Simulation summary

## reaction Si(CH3)2(N(CH3)2)* → Si(CH3)(N(CH3)2)* + CH3* on Mo(110)
r²SCAN+rVV10//rev-vdW-DF2 results
remark: not checked against measurements
energy of reaction with all species adsorbed separately: -0.43 eV

## CH3CH2OH* + Cl* -> CH3CH2O* + HCl* on Ru (0001)
r²SCAN+rVV10//rev-vdW-DF2 results
remark: not checked against measurements
energy of reaction with all species adsorbed separately: 1.35 eV

## amorphous SiO2 with 1.4 × 10¹⁴ free OH groups/cm², etch step (*O)3Si(OH) + HCl(g) → (*O)2SiCl(OH) + *OH (HCl breaking the Si-O back bond), Si site with initial Si-O bond lengths of 1.62, 1.64, 1.64 and 1.66 Å, cleavage of the 1.66 Å bond, 1.45 nm² surface cell
rev-vdW-DF2//r²SCAN+rVV10 results
remark: not checked against measurements; one patch of a glass that a learned potential made; one site of one small amorphous model; other bonds change too; the surface is metastable, as it has a lower form
energy of the product state with respect to the non-interacting reactants: -1.33 eV

## reaction Ti(NH2)CpCl3* → TiCp(NH)Cl3* + H* on N/Ti-terminated TiN(100)
rev-vdW-DF2 results
remark: this method puts whole depositions too far uphill
energy of reaction with all species adsorbed separately: 0.71 eV